DFT results

silicon-rich amorphous SiN:H containing 13 at.% hydrogen (modeled as Si52N56H16), reaction Si-N + HF → Si-F + H-N of one molecule with one Si-N bond, 3-bond average, typical sites by PBE0-D3(BJ) on r2SCAN+rVV10 geometries (remark: the same calculation in r2SCAN+rVV10 missed its lab check on reaction energies; the glass is a bond-switching model; many such bonds gave no path; at some sites the attacked bond doesn't fully break) -> reaction energy (from the free gas and the empty glass, negative if favourable) 0.65 eV
CH2NH* decomposition to CH2* + NH* on an Al-terminated γ-TiAl(110) slab by harmonic transition-state theory on optB88-vdW//rev-vdW-DF2 (remark: the same calculation in rev-vdW-DF2 missed its lab check on barriers) -> log10 of the forward rate constant in s⁻¹ (200 °C) 7.4, log10 of the forward rate constant in s⁻¹ (300 °C) 8.5, log10 of the forward rate constant in s⁻¹ (400 °C) 9.2, log10 of the backward rate constant in s⁻¹ (300 °C, per site at unit coverages) -5.2, log10 of the reaction probability per collision from the gas (300 °C) 0.0
beta-silicon nitride (P63/m, hexagonal), platinum-on-silicon substitution, charge -1, spin 1/2, about C1 symmetry, nucleus: N with 3 Si at 1.74 to 1.78 Å, 3.04 Å from the atom with the most spin by HSE06 -> principal ¹⁴N hyperfine value (smallest in size) 5.02 MHz, principal ¹⁴N hyperfine value (middle in size) 5.06 MHz, principal ¹⁴N hyperfine value (largest in size) 10.3 MHz, core-polarization part of the isotropic ¹⁴N hyperfine coupling -1.51 MHz
a-HfO2-coated MoS2 monolayer, Hf atom (bonded to 6 O at 1.93 to 2.26 Å; 6.6 Å into the amorphous HfO2 from the interface) in a stack by PBEsol ΔSCF on HSE06+D3(BJ) geometries (remark: atoms' shifts narrowly missed their lab check; one small model of the interface; the frozen core made Hf's shifts 21% too large in test molecules) -> core-level Hf 4f binding-energy shift (relative to the mean line inside the amorphous HfO2) 0.08 eV, initial-state part of the Hf 4f shift (relative to the mean line inside the amorphous HfO2) 0.04 eV, final-state (screening) part of the Hf 4f shift (relative to the mean line inside the amorphous HfO2) 0.04 eV
monoclinic HfO2 (P21/c), Au on Hf's site, charge +2, spin 1/2, about C1 symmetry, nucleus: O with 1 Au at 2.07 Å and 3 Hf at 2.23 to 2.54 Å, 2.55 Å from the atom with the most spin by r2SCAN on HSE06 geometries -> quadrupole coupling eQVzz/h of ¹⁷O -7.81 MHz, net spin on the atom (in its Voronoi cell) 0.063 electrons
bare amorphous InGaZnO4, surface Ga atom (bonded to 3 O, and to C of the adsorbate; 0.8 Å below the adsorbate-free surface's top heavy atom) beside the adsorbed product of the step AlMe2* → AlMe* + Me* (earlier: AlMe3 monomer dissociates at its bond to Me), coverage 0.86 per nm² by HSE06 ΔSCF on r2SCAN+rVV10 geometries (remark: its lab check passed, but had no case like this; one small patch, and a learned potential made the glass; its calibration, in a metal, may not carry over; the product may have lower forms) -> core-level Ga 2p3/2 binding energy (from the vacuum level of the adsorbate-free surface, calibrated to one measured line) 1123.14 eV
O vacancy in a stack of amorphous SiO2 sandwiched between W(110) electrodes, with an excess of 1.8 O per nm², interface #1, 1.7 Å from the electrode's outermost atomic layer, first shell of 1 Si and 2 W, 8.8×10¹³/cm² by PBEsol (remark: one site in one model; not checked against measurements) -> formation energy at the electrode's Fermi level (against O2 molecules) 3.67 eV, scavenging energy to move this site's O into the electrode (negative if favourable) (between the electrode's inner atoms) 3.88 eV, energy to move this site's O to the nearer interface (negative if favourable) -0.55 eV
cubic diamond (carbon), gold at a substitutional site, minimum-energy configuration at every charge state by r2SCAN (remark: the spin is unsure) -> relaxation volume (charge +1, Fermi level at the valence band top) 15.3 Å³, relaxation volume (charge +1, Fermi level at the conduction band bottom) 16.1 Å³, slope of the formation energy with tensile biaxial strain in the (001) plane (charge +1, Fermi level at the valence band top) -769 meV/%, slope of the formation energy with tensile strain under uniaxial stress along [110] (charge +1, Fermi level at the valence band top, minimum over orientations) -425 meV/%, slope of the formation energy with tensile strain under uniaxial stress along [110] (charge +1, Fermi level at the valence band top, maximum over orientations) -334 meV/%
the gas-phase dissociation InH2(OH2) → InH2 + H2O by ωB97M-V//ωB97X-D3(BJ) (remark: not checked against measurements) -> bond dissociation energy at 0 K 0.35 eV
interstitial molecular O2 in amorphous indium zinc oxide (In:Zn = 1:1), site by a void, relaxed structure for q = 0: triplet O2, zero metal coordination on each O by HISS (remark: a learned potential made the glass; not checked against measurements, and a related check on crystals missed; one site in one model) -> effective correlation energy U 0.58 eV
the reaction C2H4* → 2 CH2* on Al-terminated RuAl(100) by harmonic transition-state theory on r2SCAN+rVV10//rev-vdW-DF2 (remark: the same calculation in rev-vdW-DF2 missed its lab check on barriers) -> log10 of the forward rate constant in s⁻¹ (200 °C) -9.8, log10 of the forward rate constant in s⁻¹ (300 °C) -5.7, log10 of the forward rate constant in s⁻¹ (400 °C) -2.8, log10 of the backward rate constant in s⁻¹ (300 °C, per site at unit coverages) 1.2, log10 of the reaction probability per collision from the gas (300 °C) -15.3
the gas-phase dissociative ionization e⁻ + PCl5 → PCl4 + Cl⁺ + 2 e⁻ by B2GP-PLYP-D3(BJ)//ωB97X-D3(BJ) (remark: not checked against measurements) -> thermochemical threshold energy at 0 K 15.16 eV
[Fe(C6H4O2)(H2O)4] (solvent: water), octahedral, quintet, ligand bound by 2 phenolic O; ligand, in any protonation state: catecholate by B3LYP-D4/C-PCM with no outer waters -> shortest bond length from Fe to the ligand's phenolic O 2.048 Å, longest bond length from Fe to the ligand's phenolic O 2.057 Å, shortest bond length from Fe to water 2.200 Å, longest bond length from Fe to water 2.249 Å
S substituting for Co at the coincidence interface of B20 CoSi(001) with Ru(0001), one solute atom per 0.96 nm², matched at 5:15 surface cells, rotated by 11.6°, Ru strained by 2.5% and -1.4% by r2SCAN (remark: this method missed its lab check; an idealized interface, with no sites tried inside the Ru; the host has moments that may be an artifact; the interface was relaxed in a higher electronic state; the conductor would break within itself first) -> Rice-Wang change in the work of separation per solute atom (negative if embrittling) (solute on the Ru fracture surface) -3.29 eV, change in the work of separation per area (solute on the Ru fracture surface) -0.55 J/m²
amorphous Al2O3 on amorphous InGa3Zn2O8, O vacancy with added 2 H (charge +2; 0.9 Å into the amorphous InGa3Zn2O8 from the interface; nearest its centre are H at 1.0 Å, H at 1.4 Å and O at 2.0 Å) in a stack by PBEsol on HSE06 geometries (remark: atoms' shifts narrowly missed their lab check; one small model of the interface; includes a wider rearrangement of the stack) -> initial-state O 1s binding-energy shift caused by the defect (one atom 4.1 Å from the defect's centre) 0.35 eV
reaction PhEt* + O* → cyclo[C(CHCH3)CHCHCHCHCH]* + OH* on Ru(10-11), PhEt: ethylbenzene by r2SCAN+rVV10//rev-vdW-DF2 (remark: the same calculation in rev-vdW-DF2 missed its lab check) -> activation barrier from the separately adsorbed reactants 1.34 eV
hydrogenated amorphous silicon carbonitride (SiCN:H) with 39% H (modelled as Si36N22C28H54), reaction Si-H + H2O → Si-OH + H2 of one molecule with one Si-H bond, at one 1.48 Å bond picked for a low product, with the attacked Si bonded to 2 H, 1 N and 1 C, and the leaving H to 1 Si, at the transition state by r2SCAN+rVV10 (remark: the glass is a bond-switching model) -> imaginary wavenumber with the rest of the glass held still 1140 cm-1, distance from the attacked Si to the leaving H 1.69 Å, distance from the attacked Si to the molecule's O 1.88 Å, distance from the molecule's O to the transferred H 1.17 Å, distance from the leaving H to the transferred H 1.10 Å
bond scission in adsorbed HCN yielding CH* + N* on the Hf/N termination of HfN(100) by harmonic transition-state theory on rev-vdW-DF2 (remark: this method missed its lab check on barriers; the program warned about an electronic state; a much lower path may exist) -> log10 of the forward rate constant in s⁻¹ (200 °C) -13.7, log10 of the forward rate constant in s⁻¹ (300 °C) -9.1, log10 of the forward rate constant in s⁻¹ (400 °C) -5.9, log10 of the backward rate constant in s⁻¹ (300 °C, per site at unit coverages) 7.8, log10 of the reaction probability per collision from the gas (300 °C) -10.2
aniline adsorbed on α-cristobalite SiO2(101) with 4.9 single silanols per nm², coverage 0.61 per nm², intact by r2SCAN+rVV10 -> shortest hydrogen bond (O-H···N, from the surface's H to the acceptor) 1.89 Å
wurtzite Al0.75Sc0.25N doped with Zr (6.25% of cation sites), charge-compensated by cation vacancies (2.08% of cation sites), (0001) layer biaxially strained by 0%, one quasi-random Al32Sc12Zr3N48 structure, one polar domain by LDA (remark: not checked against measurements) -> piezoelectric constant e33 3.01 C/m², piezoelectric constant e31 -0.75 C/m², piezoelectric constant e15 -0.24 C/m², piezoelectric constant e31,f of a clamped film -2.76 C/m²
gas-phase dissociative electron attachment e⁻ + ZnMe(CH2Ph) → ZnMe⁻ + CH2Ph by r2SCAN-D4//ωB97X-D3(BJ) (remark: not checked against measurements) -> thermochemical threshold energy at 0 K 1.66 eV
isolated slab with 6 metal-atom layers built from bulk P42/nmc ZrO2 in the (110) orientation, indexed with a = 3.6 Å, b = 3.6 Å, c = 5.2 Å, clean (2×1) slab, symmetry fixed by HSE06 on r2SCAN+rVV10 geometries (remark: not checked against measurements; keeps its phase only while its symmetry is held) -> surface energy (mean of both faces) 1.6 J/m2, energy relative to the bulk monoclinic (P21/c) phase 541.4 meV per cation, magnitude of the difference between its faces' vacuum levels 0.00 eV
the gas-phase dissociative electron attachment e⁻ + VCl3(OEt) → VCl2(OEt) + Cl⁻ by PBE0-D3(BJ)//ωB97X-D3(BJ) (remark: not checked against measurements) -> thermochemical threshold energy at 0 K -0.40 eV
Si(100)-(2×1) with H-Si-Si-H surface dimers (one H per dimer atom), reaction Si-H* + TiI4 → Si-I* + TiHI3, 1.18 nm² periodic slab model by rev-vdW-DF2//r2SCAN+rVV10 (remark: r2SCAN+rVV10 missed its lab check on barriers) -> activation barrier (from the adsorbed state) 1.03 eV, transition-state energy (relative to the separated reactants) 0.57 eV